First-principles data

Crystal; Symmetry; Theory; Gain of the lowest order found, collinear or not, over the try's own [meV per magnetic atom]; Gain of a non-collinear order with the crystal held [meV per magnetic atom]; Angle between the nearest spins that lie on no one line [°]; Gain of a non-collinear order over the lowest collinear one [meV per magnetic atom]; Gain of a non-coplanar order over the lowest flat or collinear one [meV per magnetic atom]; Lead of the lowest order, collinear or not, over parallel spins [meV per magnetic atom]
SrFe2O2S2; P-3m1; r²SCAN; 31.1; 28.8; 120; 21.4; 0.0; 335